Relaxed structures from a DFT study of these cases:
- a layer of atomic O on the Si-terminated MnP-type RhSi(011) surface; axes b < a < c, 10.1 O atoms/nm²
- subsurface interstitial O under the Si-terminated MnP-type RhSi(011) surface; axes b < a < c

They can include metastable forms, forms that only their symmetry keeps from distorting, and reference structures, such as a clean host or a free molecule. Many lattices were held, and may come from another functional. Learned potentials proposed many of the starting structures, and made any amorphous part.

A slab (8 O, 32 Rh and 32 Si atoms), relaxed in rev-vdW-DF2 with the first 20 atoms held:
72
Lattice="9.0261 0 0 -2.1576 8.7645 0 0 0 23.6" pbc="T T F"
Si 0.008 1.305 5.5
Si 6.682 4.062 5.5
Si 3.442 5.688 5.5
Si 1.09 8.444 5.5
Rh -0.078 3.615 6.226
Rh 4.418 3.594 6.226
Rh -1.174 7.976 6.226
Rh 3.356 7.998 6.226
Rh 2.271 1.739 6.491
Rh 6.801 1.761 6.491
Rh 1.209 6.143 6.491
Rh 5.705 6.121 6.491
Si 4.537 1.292 7.217
Si 2.185 4.05 7.217
Si -1.054 5.675 7.217
Si 5.619 8.432 7.217
Si 1.077 0.468 8.293
Si 7.751 3.225 8.293
Si 4.511 4.85 8.293
Si 2.159 7.607 8.293
Rh 5.512 2.731 9.071
Rh 1.021 2.76 9.071
Rh -0.08 7.114 9.071
Rh 4.455 7.142 9.071
Rh 3.353 0.887 9.282
Rh 7.888 0.915 9.282
Rh 2.296 5.297 9.282
Rh 6.787 5.269 9.282
Si 5.615 0.439 10.005
Si 3.272 3.207 10.005
Si 0.023 4.821 10.005
Si 6.706 7.59 10.005
Si -0.224 2.387 11.085
Si 5.576 4.03 11.085
Si 3.21 6.769 11.085
Si -0.016 8.412 11.085
Rh 6.537 1.899 11.8
Rh 2.074 1.964 11.8
Rh 0.945 6.281 11.8
Rh 5.509 6.346 11.8
Rh 4.385 0.062 12.092
Rh 8.935 0.11 12.092
Rh 7.819 4.445 12.092
Rh 3.343 4.492 12.092
Si 4.312 2.383 12.805
Si 1.072 4.008 12.805
Si -1.28 6.766 12.805
Si 4.507 8.39 12.805
Si 0.771 1.616 13.831
Si 6.562 3.247 13.831
Si 4.205 5.999 13.831
Si 0.97 7.63 13.831
Rh 7.406 1.119 14.499
Rh 3.04 1.306 14.499
Rh 1.814 5.501 14.499
Rh 6.474 5.688 14.499
Rh -0.225 3.567 14.718
Rh 4.43 3.748 14.718
Rh 3.21 7.95 14.718
Rh -1.162 8.13 14.718
Si 5.631 1.755 15.889
Si 1.998 2.877 15.889
Si 0.039 6.137 15.889
Si 5.432 7.26 15.889
O 4.424 0.657 16.038
O 2.776 4.312 16.038
O -1.168 5.039 16.038
O 6.21 8.694 16.038
O 0.529 2.821 16.541
O 5.335 3.194 16.541
O 3.964 7.203 16.541
O -0.257 7.576 16.541

A slab (8 O, 32 Rh and 32 Si atoms), relaxed in rev-vdW-DF2 with the first 20 atoms held:
72
Lattice="9.0261 0 0 -2.1576 8.7645 0 0 0 23.6" pbc="T T F"
Si 0.008 1.305 5.5
Si 6.682 4.062 5.5
Si 3.442 5.688 5.5
Si 1.09 8.444 5.5
Rh -0.078 3.615 6.226
Rh 4.418 3.594 6.226
Rh -1.174 7.976 6.226
Rh 3.356 7.998 6.226
Rh 2.271 1.739 6.491
Rh 6.801 1.761 6.491
Rh 1.209 6.143 6.491
Rh 5.705 6.121 6.491
Si 4.537 1.292 7.217
Si 2.185 4.05 7.217
Si -1.054 5.675 7.217
Si 5.619 8.432 7.217
Si 1.077 0.468 8.293
Si 7.751 3.225 8.293
Si 4.511 4.85 8.293
Si 2.159 7.607 8.293
Rh 5.503 2.74 9.08
Rh 1.031 2.754 9.064
Rh -0.076 7.117 9.078
Rh 4.455 7.146 9.064
Rh 3.353 0.894 9.293
Rh 7.886 0.918 9.279
Rh 2.304 5.295 9.28
Rh 6.793 5.261 9.29
Si 5.616 0.442 10.008
Si 3.262 3.21 10.037
Si 0.042 4.81 9.972
Si 6.702 7.591 10.007
Si -0.211 2.366 11.081
Si 5.566 4.022 11.107
Si 3.224 6.77 11.079
Si -0.001 8.435 11.084
Rh 6.547 1.878 11.811
Rh 0.968 6.273 11.759
Rh 5.48 6.361 11.77
Rh 2.063 1.97 11.859
Rh 7.836 4.421 12.009
Rh 4.392 0.061 12.104
Rh 8.942 0.1 12.109
Rh 3.345 4.486 12.151
Si -1.219 6.751 12.722
Si 4.304 2.35 12.831
Si 1.042 4.017 12.82
Si 4.508 8.373 12.85
Si 6.578 3.186 13.837
Si 1.028 7.628 13.829
Si 0.777 1.569 13.902
Si 4.186 5.984 13.909
Rh 6.49 5.564 14.252
Rh 7.454 1.071 14.547
Rh 1.813 5.515 14.451
Rh 3.027 1.287 14.58
Rh -0.325 3.645 14.743
Rh 4.448 3.703 14.719
Rh -1.088 8.002 14.658
Rh 3.235 7.919 14.763
Si 5.653 1.714 15.929
Si 1.918 2.884 15.929
O 6.266 8.506 15.936
O 2.732 4.297 15.987
O 0.245 6.644 15.955
O 4.453 0.62 16.119
Si -1.066 5.665 16.074
Si 5.728 6.957 16.172
O 4.124 6.98 16.407
O 0.454 2.918 16.604
O 5.379 3.173 16.55
O 6.844 6.208 17.208

A slab (8 O, 32 Rh and 32 Si atoms), relaxed in rev-vdW-DF2 with the first 20 atoms held:
72
Lattice="9.0261 0 0 -2.1576 8.7645 0 0 0 23.6" pbc="T T F"
Si 0.008 1.305 5.5
Si 6.682 4.062 5.5
Si 3.442 5.688 5.5
Si 1.09 8.444 5.5
Rh -0.078 3.615 6.226
Rh 4.418 3.594 6.226
Rh -1.174 7.976 6.226
Rh 3.356 7.998 6.226
Rh 2.271 1.739 6.491
Rh 6.801 1.761 6.491
Rh 1.209 6.143 6.491
Rh 5.705 6.121 6.491
Si 4.537 1.292 7.217
Si 2.185 4.05 7.217
Si -1.054 5.675 7.217
Si 5.619 8.432 7.217
Si 1.077 0.468 8.293
Si 7.751 3.225 8.293
Si 4.511 4.85 8.293
Si 2.159 7.607 8.293
Rh 5.496 2.739 9.066
Rh 1.026 2.757 9.08
Rh -0.093 7.12 9.073
Rh 4.451 7.153 9.053
Rh 3.352 0.877 9.289
Rh 7.899 0.915 9.269
Rh 2.3 5.302 9.267
Rh 6.781 5.258 9.279
Si 5.638 0.467 10.006
Si 3.268 3.188 9.998
Si 0.028 4.819 9.985
Si 6.694 7.583 10.001
Si -0.232 2.378 11.099
Si 3.184 6.793 11.062
Si -0.035 8.446 11.096
Si 5.576 4.01 11.151
Rh 0.921 6.304 11.744
Rh 6.536 1.873 11.764
Rh 5.475 6.358 11.759
Rh 2.065 1.992 11.854
Rh 4.365 0.079 12.047
Rh 7.803 4.433 11.977
Rh 3.318 4.526 11.973
Rh 8.932 0.117 12.075
Si 1.018 4.008 12.734
Si -1.332 6.701 12.754
Si 4.468 8.414 12.807
Si 4.421 2.389 12.85
Si 4.181 6.019 13.804
Si 0.963 7.622 13.789
Si 0.759 1.607 13.934
Rh 7.526 1.092 14.42
Rh 2.975 1.256 14.445
Rh 1.785 5.47 14.359
Rh 6.426 5.493 14.487
Rh -0.375 3.625 14.683
Rh 4.19 3.704 14.691
Rh -1.202 8.016 14.654
Rh 3.182 7.964 14.729
Si 6.386 3.113 15.178
Si -0.386 5.817 15.49
O 2.549 4.458 15.94
Si 5.412 7.094 15.886
O 6.136 8.57 15.939
O 4.22 0.493 16.035
Si 2.093 2.89 16.262
O 0.505 2.715 16.416
Si 4.459 2.036 16.498
O -0.422 7.084 16.475
O 3.923 7.147 16.506
O 6.027 2.485 16.762
O 3.179 2.449 17.47

A slab (8 O, 32 Rh and 32 Si atoms), relaxed in rev-vdW-DF2 with the first 20 atoms held:
72
Lattice="9.0261 0 0 -2.1576 8.7645 0 0 0 23.6" pbc="T T F"
Si 0.008 1.305 5.5
Si 6.682 4.062 5.5
Si 3.442 5.688 5.5
Si 1.09 8.444 5.5
Rh -0.078 3.615 6.226
Rh 4.418 3.594 6.226
Rh -1.174 7.976 6.226
Rh 3.356 7.998 6.226
Rh 2.271 1.739 6.491
Rh 6.801 1.761 6.491
Rh 1.209 6.143 6.491
Rh 5.705 6.121 6.491
Si 4.537 1.292 7.217
Si 2.185 4.05 7.217
Si -1.054 5.675 7.217
Si 5.619 8.432 7.217
Si 1.077 0.468 8.293
Si 7.751 3.225 8.293
Si 4.511 4.85 8.293
Si 2.159 7.607 8.293
Rh 1.015 2.773 9.049
Rh -0.096 7.11 9.041
Rh 5.508 2.727 9.063
Rh 4.458 7.141 9.097
Rh 3.346 0.875 9.269
Rh 7.888 0.924 9.279
Rh 6.784 5.246 9.305
Rh 2.302 5.309 9.275
Si 5.626 0.46 9.993
Si 3.271 3.2 9.984
Si 0.046 4.85 10.029
Si 6.705 7.553 9.977
Si -0.256 2.389 11.063
Si 5.571 4.022 11.104
Si 3.18 6.752 11.118
Si -0.006 8.388 11.114
Rh 2.037 1.978 11.736
Rh 0.922 6.274 11.809
Rh 8.934 0.11 11.939
Rh 6.497 1.934 11.864
Rh 5.494 6.335 11.868
Rh 4.364 0.08 11.962
Rh 3.362 4.48 12.003
Rh 7.847 4.382 12.051
Si -1.249 6.708 12.74
Si 4.5 8.364 12.664
Si 4.276 2.371 12.771
Si 1.098 4.034 12.781
Si 0.757 1.645 13.814
Si 4.353 5.974 14.144
Si 6.679 3.035 14.15
Rh 7.651 0.886 14.289
Rh 2.949 1.093 14.355
Rh 2.105 5.382 14.381
Rh 6.637 5.456 14.383
Rh 2.897 8.081 14.463
Rh -1.234 8.066 14.581
Rh 4.388 3.674 14.714
Rh -0.101 3.636 14.78
Si 2.268 3.087 15.456
O 4.517 6.872 15.644
O 5.831 2.536 15.755
Si 5.642 0.896 16.125
O -1.103 5.143 16.104
Si 5.784 7.924 16.085
Si 1.183 8.478 16.196
Si -0.966 6.729 16.45
O 1.052 3.227 16.508
O 7.088 0.42 16.815
O 0.462 7.293 17.122
O 4.398 0.576 17.2
O 6.72 7.27 17.302

A slab (8 O, 32 Rh and 32 Si atoms), relaxed in rev-vdW-DF2 with the first 20 atoms held:
72
Lattice="9.0261 0 0 -2.1576 8.7645 0 0 0 23.6" pbc="T T F"
Si 0.008 1.305 5.5
Si 6.682 4.062 5.5
Si 3.442 5.688 5.5
Si 1.09 8.444 5.5
Rh -0.078 3.615 6.226
Rh 4.418 3.594 6.226
Rh -1.174 7.976 6.226
Rh 3.356 7.998 6.226
Rh 2.271 1.739 6.491
Rh 6.801 1.761 6.491
Rh 1.209 6.143 6.491
Rh 5.705 6.121 6.491
Si 4.537 1.292 7.217
Si 2.185 4.05 7.217
Si -1.054 5.675 7.217
Si 5.619 8.432 7.217
Si 1.077 0.468 8.293
Si 7.751 3.225 8.293
Si 4.511 4.85 8.293
Si 2.159 7.607 8.293
Rh 5.505 2.728 9.07
Rh 1.02 2.767 9.069
Rh -0.093 7.123 9.054
Rh 4.458 7.145 9.084
Rh 3.35 0.874 9.288
Rh 7.891 0.919 9.277
Rh 2.313 5.298 9.279
Rh 6.787 5.258 9.29
Si 5.621 0.441 10.004
Si 3.264 3.195 10.006
Si 0.052 4.852 9.983
Si 6.707 7.575 9.999
Si -0.253 2.399 11.069
Si 5.548 4.046 11.08
Si 3.194 6.769 11.109
Si -0.02 8.401 11.129
Rh 6.507 1.921 11.803
Rh 2.053 1.962 11.792
Rh 0.914 6.27 11.762
Rh 5.492 6.363 11.801
Rh 4.378 0.037 11.995
Rh 8.893 0.154 11.991
Rh 7.801 4.453 12.004
Rh 3.343 4.502 12.056
Si 4.269 2.319 12.75
Si 1.046 4.037 12.751
Si -1.223 6.794 12.798
Si 4.492 8.408 12.809
Si 0.737 1.656 13.839
Si 6.609 3.268 13.797
Si 4.228 6.063 13.934
Rh 1.981 5.494 14.361
Rh 6.457 5.595 14.353
Rh 2.999 1.217 14.469
Rh 7.381 1.195 14.491
Rh 4.364 3.762 14.599
Rh -0.181 3.68 14.698
Rh 3.204 8.013 14.717
Rh -1.469 8.126 14.658
Si 0.814 7.534 14.89
Si 2.2 3.271 15.435
Si 5.478 1.8 15.814
O 7.656 4.951 15.998
O 4.331 0.651 16.116
O 8.379 0.537 16.244
Si -0.999 6.489 16.384
O 4.312 7.271 16.383
O 5.188 3.219 16.511
O 0.976 3.388 16.471
O 0.634 6.798 16.46
Si 5.84 7.728 16.456
O 6.916 7.014 17.515

A slab (8 O, 32 Rh and 32 Si atoms), relaxed in rev-vdW-DF2 with the first 20 atoms held:
72
Lattice="9.0261 0 0 -2.1576 8.7645 0 0 0 23.6" pbc="T T F"
Si 0.008 1.305 5.5
Si 6.682 4.062 5.5
Si 3.442 5.688 5.5
Si 1.09 8.444 5.5
Rh -0.078 3.615 6.226
Rh 4.418 3.594 6.226
Rh -1.174 7.976 6.226
Rh 3.356 7.998 6.226
Rh 2.271 1.739 6.491
Rh 6.801 1.761 6.491
Rh 1.209 6.143 6.491
Rh 5.705 6.121 6.491
Si 4.537 1.292 7.217
Si 2.185 4.05 7.217
Si -1.054 5.675 7.217
Si 5.619 8.432 7.217
Si 1.077 0.468 8.293
Si 7.751 3.225 8.293
Si 4.511 4.85 8.293
Si 2.159 7.607 8.293
Rh -0.101 7.125 9.044
Rh 5.509 2.723 9.073
Rh 1.02 2.767 9.069
Rh 4.437 7.165 9.067
Rh 3.347 0.871 9.284
Rh 7.89 0.922 9.278
Rh 2.324 5.303 9.264
Rh 6.785 5.255 9.275
Si 5.62 0.45 10.02
Si 3.272 3.181 9.976
Si 0.049 4.849 9.971
Si 6.689 7.56 10.002
Si -0.277 2.403 11.073
Si 5.578 4.053 11.101
Si -0.02 8.413 11.122
Si 3.235 6.77 11.16
Rh 0.946 6.277 11.7
Rh 6.482 1.924 11.824
Rh 2.043 1.982 11.781
Rh 5.533 6.391 11.782
Rh 3.382 4.486 11.94
Rh 4.363 0.062 11.997
Rh 8.898 0.171 11.976
Rh 7.801 4.466 12.017
Si 1.089 4.068 12.658
Si 4.27 2.398 12.808
Si -1.182 6.796 12.779
Si 4.468 8.311 12.848
Si 0.717 1.693 13.81
Si 6.596 3.322 13.888
Rh 2.089 5.551 14.213
Rh 7.309 1.205 14.391
Rh 6.529 5.627 14.402
Rh 2.97 1.337 14.468
Rh -0.169 3.75 14.593
Rh -1.379 8.176 14.592
Rh 4.406 3.831 14.717
Rh 2.897 8.19 14.657
Si 4.324 6.234 14.778
Si 0.652 7.162 15.098
Si 2.178 3.428 15.398
O 8.389 0.393 15.925
O 4.133 0.756 16.097
O 4.234 7.155 16.224
Si 5.626 1.498 16.313
O 0.901 3.382 16.39
Si 7.392 6.568 16.362
O 5.43 3.088 16.46
O 0.02 6.632 16.633
Si 5.29 8.252 16.92
O 6.417 0.626 17.537
O 6.452 7.251 17.589

A slab (8 O, 32 Rh and 32 Si atoms), relaxed in rev-vdW-DF2 with the first 20 atoms held:
72
Lattice="9.0261 0 0 -2.1576 8.7645 0 0 0 23.6" pbc="T T F"
Si 0.008 1.305 5.5
Si 6.682 4.062 5.5
Si 3.442 5.688 5.5
Si 1.09 8.444 5.5
Rh -0.078 3.615 6.226
Rh 4.418 3.594 6.226
Rh -1.174 7.976 6.226
Rh 3.356 7.998 6.226
Rh 2.271 1.739 6.491
Rh 6.801 1.761 6.491
Rh 1.209 6.143 6.491
Rh 5.705 6.121 6.491
Si 4.537 1.292 7.217
Si 2.185 4.05 7.217
Si -1.054 5.675 7.217
Si 5.619 8.432 7.217
Si 1.077 0.468 8.293
Si 7.751 3.225 8.293
Si 4.511 4.85 8.293
Si 2.159 7.607 8.293
Rh 1.02 2.778 9.05
Rh -0.097 7.121 9.047
Rh 5.5 2.734 9.077
Rh 4.458 7.146 9.08
Rh 3.342 0.879 9.276
Rh 7.894 0.923 9.262
Rh 2.316 5.306 9.27
Rh 6.786 5.252 9.293
Si 5.623 0.439 9.98
Si 3.265 3.211 10.023
Si 0.058 4.853 9.988
Si 6.696 7.557 10.003
Si -0.259 2.407 11.055
Si 5.55 4.063 11.107
Si 3.223 6.748 11.129
Si -0.016 8.399 11.128
Rh 6.496 1.921 11.768
Rh 2.028 1.994 11.75
Rh 0.958 6.25 11.751
Rh 5.503 6.378 11.85
Rh 4.36 0.066 11.95
Rh 8.912 0.153 11.955
Rh 7.812 4.438 11.999
Rh 3.373 4.493 12.078
Si 4.462 8.358 12.742
Si 4.254 2.322 12.78
Si 1.07 4.064 12.795
Si -1.167 6.754 12.782
Si 0.712 1.65 13.809
Si 6.614 3.201 13.82
Rh 7.399 1.119 14.33
Rh 6.519 5.479 14.338
Rh 2.919 1.125 14.379
Rh 2 5.493 14.428
Si 4.293 6.047 14.396
Rh -1.436 8.033 14.614
Rh 2.941 8.151 14.608
Rh 4.392 3.626 14.708
Rh -0.196 3.678 14.735
Si 0.727 7.501 15.226
Si 2.196 3.109 15.432
O 8.416 0.332 15.918
O 4.425 6.957 15.887
Si 5.664 1.147 16.096
O 7.476 5 16.158
O 5.054 2.589 16.439
O 0.993 3.422 16.464
Si -1.321 6.578 16.511
O 0.296 6.927 16.796
Si 5.345 8.033 16.784
O 6.346 0.292 17.4
O 6.511 7.15 17.563

A slab (8 O, 32 Rh and 32 Si atoms), relaxed in rev-vdW-DF2 with the first 20 atoms held:
72
Lattice="9.0261 0 0 -2.1576 8.7645 0 0 0 23.6" pbc="T T F"
Si 0.008 1.305 5.5
Si 6.682 4.062 5.5
Si 3.442 5.688 5.5
Si 1.09 8.444 5.5
Rh -0.078 3.615 6.226
Rh 4.418 3.594 6.226
Rh -1.174 7.976 6.226
Rh 3.356 7.998 6.226
Rh 2.271 1.739 6.491
Rh 6.801 1.761 6.491
Rh 1.209 6.143 6.491
Rh 5.705 6.121 6.491
Si 4.537 1.292 7.217
Si 2.185 4.05 7.217
Si -1.054 5.675 7.217
Si 5.619 8.432 7.217
Si 1.077 0.468 8.293
Si 7.751 3.225 8.293
Si 4.511 4.85 8.293
Si 2.159 7.607 8.293
Rh 1.013 2.775 9.045
Rh -0.095 7.103 9.037
Rh 5.506 2.734 9.059
Rh 4.461 7.141 9.098
Rh 3.334 0.884 9.247
Rh 7.903 0.915 9.296
Rh 2.305 5.307 9.282
Rh 6.777 5.25 9.298
Si 5.64 0.463 9.957
Si 3.268 3.202 9.989
Si 0.041 4.842 10.04
Si 6.701 7.542 10.004
Si -0.245 2.375 11.077
Si 5.586 4.018 11.111
Si 3.207 6.751 11.126
Si -0.024 8.369 11.097
Rh 2.038 1.965 11.728
Rh 0.948 6.278 11.818
Rh 4.349 0.108 11.864
Rh 6.523 1.908 11.874
Rh 5.485 6.314 11.931
Rh 8.958 0.061 11.985
Rh 3.354 4.473 12.024
Rh 7.852 4.388 12.061
Si 4.292 2.37 12.724
Si 1.075 4.014 12.805
Si -1.231 6.672 12.783
Si 4.46 8.37 12.786
Si 0.843 1.644 13.827
Si 6.689 2.955 14.12
Si 4.236 6.043 14.11
Rh 2.554 7.908 14.246
Rh 7.813 0.842 14.328
Rh 3.01 1.261 14.422
Rh 6.644 5.395 14.447
Rh 2.05 5.33 14.467
Rh -0.941 8.022 14.612
Rh 4.415 3.679 14.66
Rh -0.138 3.633 14.846
Si 2.272 3.162 15.545
O 5.101 6.54 15.521
O 5.785 2.314 15.592
Si 5.53 0.648 15.934
Si 5.936 7.921 16.043
Si 1.134 8.228 16.138
O -1.154 5.043 16.202
O 0.979 3.138 16.525
Si -0.894 6.623 16.509
O 6.939 0.172 16.7
O 4.317 0.435 17.068
O 0.553 7.066 17.201
O 6.849 7.338 17.307

A slab (8 O, 32 Rh and 32 Si atoms), relaxed in rev-vdW-DF2 with the first 20 atoms held:
72
Lattice="9.0261 0 0 -2.1576 8.7645 0 0 0 23.6" pbc="T T F"
Si 0.008 1.305 5.5
Si 6.682 4.062 5.5
Si 3.442 5.688 5.5
Si 1.09 8.444 5.5
Rh -0.078 3.615 6.226
Rh 4.418 3.594 6.226
Rh -1.174 7.976 6.226
Rh 3.356 7.998 6.226
Rh 2.271 1.739 6.491
Rh 6.801 1.761 6.491
Rh 1.209 6.143 6.491
Rh 5.705 6.121 6.491
Si 4.537 1.292 7.217
Si 2.185 4.05 7.217
Si -1.054 5.675 7.217
Si 5.619 8.432 7.217
Si 1.077 0.468 8.293
Si 7.751 3.225 8.293
Si 4.511 4.85 8.293
Si 2.159 7.607 8.293
Rh 1.037 2.769 9.046
Rh -0.086 7.12 9.044
Rh 5.499 2.749 9.134
Rh 4.446 7.153 9.054
Rh 2.317 5.317 9.212
Rh 3.346 0.905 9.276
Rh 7.907 0.912 9.276
Rh 6.766 5.271 9.275
Si 5.642 0.42 9.943
Si 0.078 4.825 9.892
Si 3.249 3.268 10.148
Si 6.69 7.557 10.054
Si -0.163 2.338 11.075
Si 0.015 8.385 11.096
Si 5.554 4.021 11.175
Si 3.352 6.598 11.164
Rh 1.036 6.211 11.651
Rh 6.561 1.853 11.782
Rh 2.125 1.955 11.845
Rh 4.411 0.01 11.875
Rh 7.843 4.462 11.854
Rh 9.014 0.027 12.141
Rh 5.563 6.304 12.06
Rh 3.51 4.437 12.587
Si 1.04 3.99 12.845
Si -1.015 6.715 12.837
Si 4.454 8.301 12.821
Si 4.338 2.117 12.972
Si 7.206 3.127 13.702
Si 0.83 1.376 13.909
Si 5.205 5.538 14.26
Rh 1.416 5.855 14.321
Rh 7.491 1.002 14.392
Rh 2.517 8.223 14.533
Rh 7.515 5.206 14.563
Rh -0.687 7.901 14.844
Rh 2.908 1.544 14.852
Rh 5.025 3.29 14.883
Rh 0.397 3.326 15.034
Si 2.709 3.966 14.965
O 4.709 6.499 15.532
O 6.464 8.578 15.695
O 6.075 1.992 16.175
Si 1.027 8.214 16.442
Si 5.47 0.515 16.515
O -0.747 4.776 16.535
Si 5.561 7.511 16.552
Si -0.903 6.373 16.772
O 4.077 0.46 17.444
O 4.415 8.353 17.35
O 6.657 6.722 17.483
O 0.368 7.123 17.543

A slab (8 O, 32 Rh and 32 Si atoms), relaxed in rev-vdW-DF2 with the first 20 atoms held:
72
Lattice="9.0261 0 0 -2.1576 8.7645 0 0 0 23.6" pbc="T T F"
Si 0.008 1.305 5.5
Si 6.682 4.062 5.5
Si 3.442 5.688 5.5
Si 1.09 8.444 5.5
Rh -0.078 3.615 6.226
Rh 4.418 3.594 6.226
Rh -1.174 7.976 6.226
Rh 3.356 7.998 6.226
Rh 2.271 1.739 6.491
Rh 6.801 1.761 6.491
Rh 1.209 6.143 6.491
Rh 5.705 6.121 6.491
Si 4.537 1.292 7.217
Si 2.185 4.05 7.217
Si -1.054 5.675 7.217
Si 5.619 8.432 7.217
Si 1.077 0.468 8.293
Si 7.751 3.225 8.293
Si 4.511 4.85 8.293
Si 2.159 7.607 8.293
Rh 5.491 2.739 9.05
Rh 1.033 2.766 9.071
Rh -0.106 7.123 9.053
Rh 4.446 7.155 9.077
Rh 3.337 0.874 9.271
Rh 7.912 0.914 9.266
Rh 2.329 5.299 9.276
Rh 6.77 5.258 9.291
Si 0.051 4.84 9.95
Si 5.636 0.461 9.962
Si 3.28 3.179 10.034
Si 6.67 7.554 10.017
Si -0.221 2.371 11.089
Si 3.223 6.754 11.142
Si -0.052 8.41 11.119
Si 5.58 4.028 11.165
Rh 6.522 1.875 11.693
Rh 0.929 6.276 11.697
Rh 2.08 1.957 11.843
Rh 4.326 0.069 11.888
Rh 7.815 4.431 11.91
Rh 5.48 6.395 11.906
Rh 8.887 0.142 12.037
Rh 3.406 4.472 12.011
Si 1.072 4.039 12.654
Si -1.212 6.689 12.776
Si 4.419 8.471 12.773
Si 4.477 2.244 12.983
Si 0.623 1.618 13.847
Rh 2.018 5.53 14.233
Rh 6.498 5.221 14.303
Si 4.312 6.092 14.278
Rh 2.862 1.289 14.537
Rh -0.229 3.625 14.549
Rh -1.495 8.117 14.525
Rh 2.845 8.301 14.52
Rh 6.521 1.954 14.566
Rh 4.259 3.724 14.748
Si 0.631 7.3 14.787
Si 1.988 3.41 15.262
O 8.09 0.495 15.499
O 4.26 7.131 15.655
Si 6.373 3.689 16.206
O -0.247 6.922 16.241
O 3.86 0.686 16.332
Si 7.277 6.16 16.34
Si 5.225 8.195 16.517
Si 5.352 1.331 16.561
O 7.304 4.71 17.182
O 6.315 7.203 17.236
O 5.483 2.81 17.343
O 6.315 0.27 17.436

A slab (8 O, 32 Rh and 32 Si atoms), relaxed in rev-vdW-DF2 with the first 20 atoms held:
72
Lattice="9.0261 0 0 -2.1576 8.7645 0 0 0 23.6" pbc="T T F"
Si 0.008 1.305 5.5
Si 6.682 4.062 5.5
Si 3.442 5.688 5.5
Si 1.09 8.444 5.5
Rh -0.078 3.615 6.226
Rh 4.418 3.594 6.226
Rh -1.174 7.976 6.226
Rh 3.356 7.998 6.226
Rh 2.271 1.739 6.491
Rh 6.801 1.761 6.491
Rh 1.209 6.143 6.491
Rh 5.705 6.121 6.491
Si 4.537 1.292 7.217
Si 2.185 4.05 7.217
Si -1.054 5.675 7.217
Si 5.619 8.432 7.217
Si 1.077 0.468 8.293
Si 7.751 3.225 8.293
Si 4.511 4.85 8.293
Si 2.159 7.607 8.293
Rh 1.022 2.773 9.049
Rh -0.099 7.12 9.045
Rh 5.501 2.732 9.079
Rh 4.456 7.146 9.085
Rh 3.343 0.88 9.272
Rh 7.894 0.919 9.267
Rh 2.32 5.303 9.267
Rh 6.775 5.261 9.278
Si 5.612 0.435 9.997
Si 3.262 3.205 10.021
Si 0.055 4.846 9.967
Si 6.694 7.559 10.007
Si -0.243 2.41 11.063
Si 5.544 4.066 11.105
Si 3.223 6.761 11.136
Si 0.001 8.393 11.126
Rh 0.962 6.233 11.731
Rh 6.509 1.921 11.766
Rh 2.045 1.978 11.769
Rh 7.793 4.45 11.944
Rh 5.504 6.375 11.901
Rh 4.352 0.071 11.997
Rh 8.939 0.149 11.957
Rh 3.37 4.496 12.071
Si 4.486 8.397 12.712
Si 4.25 2.316 12.79
Si 1.055 4.066 12.796
Si -1.155 6.736 12.759
Si 0.787 1.672 13.821
Si 6.621 3.192 13.824
Rh 7.47 1.132 14.312
Si 4.351 6.024 14.306
Rh 2.047 5.494 14.433
Rh 6.604 5.463 14.372
Rh 2.978 1.174 14.501
Rh -1.356 8.02 14.59
Rh 3.017 8.124 14.585
Rh 4.402 3.632 14.671
Rh -0.101 3.666 14.762
Si 0.806 7.491 15.234
Si 2.087 3.296 15.582
O 4.539 6.965 15.792
O 8.509 0.354 15.9
Si 5.724 1.145 16.056
O 7.65 5.008 16.153
O 2.319 1.931 16.423
O 5.16 2.613 16.36
Si -1.232 6.604 16.507
Si 5.426 8.038 16.732
O 0.361 7.002 16.83
O 6.411 0.279 17.35
O 6.565 7.139 17.533

A slab (8 O, 32 Rh and 32 Si atoms), relaxed in rev-vdW-DF2 with the first 20 atoms held:
72
Lattice="9.0261 0 0 -2.1576 8.7645 0 0 0 23.6" pbc="T T F"
Si 0.008 1.305 5.5
Si 6.682 4.062 5.5
Si 3.442 5.688 5.5
Si 1.09 8.444 5.5
Rh -0.078 3.615 6.226
Rh 4.418 3.594 6.226
Rh -1.174 7.976 6.226
Rh 3.356 7.998 6.226
Rh 2.271 1.739 6.491
Rh 6.801 1.761 6.491
Rh 1.209 6.143 6.491
Rh 5.705 6.121 6.491
Si 4.537 1.292 7.217
Si 2.185 4.05 7.217
Si -1.054 5.675 7.217
Si 5.619 8.432 7.217
Si 1.077 0.468 8.293
Si 7.751 3.225 8.293
Si 4.511 4.85 8.293
Si 2.159 7.607 8.293
Rh -0.104 7.123 9.035
Rh 5.508 2.728 9.062
Rh 1.022 2.773 9.059
Rh 4.458 7.145 9.093
Rh 3.339 0.884 9.273
Rh 7.9 0.919 9.269
Rh 2.312 5.308 9.252
Rh 6.77 5.264 9.281
Si 5.624 0.441 9.963
Si 3.266 3.211 10.032
Si 0.053 4.852 9.974
Si 6.699 7.558 10.017
Si -0.244 2.413 11.077
Si 5.542 4.063 11.091
Si 3.23 6.724 11.141
Si -0.023 8.388 11.122
Rh 0.952 6.254 11.734
Rh 6.508 1.927 11.757
Rh 2.034 1.97 11.792
Rh 4.346 0.068 11.914
Rh 5.513 6.365 11.93
Rh 8.928 0.137 11.984
Rh 7.798 4.471 11.959
Rh 3.386 4.456 12.099
Si 4.475 8.396 12.693
Si 4.262 2.292 12.798
Si 1.041 4.046 12.797
Si -1.108 6.768 12.861
Si 6.645 3.204 13.809
Si 0.709 1.611 13.853
Si 4.397 5.97 14.189
Rh 7.386 1.121 14.348
Rh 2.078 5.436 14.374
Rh 6.654 5.449 14.434
Rh 2.916 1.148 14.538
Rh 2.949 8.147 14.474
Rh 4.421 3.616 14.705
Rh -1.53 8.042 14.698
Rh -0.121 3.635 14.81
Si 2.122 3.225 15.287
O 4.429 6.94 15.645
O 1.662 6.992 15.654
Si 0.406 8.002 15.929
O 8.289 0.356 16.032
Si 5.529 1.158 15.98
O 7.598 5.101 16.307
O 5.088 2.638 16.419
Si -1.537 6.67 16.734
Si 5.125 8.006 16.726
O 6.05 0.193 17.281
O -0.205 7.424 17.4
O 6.129 7.073 17.631
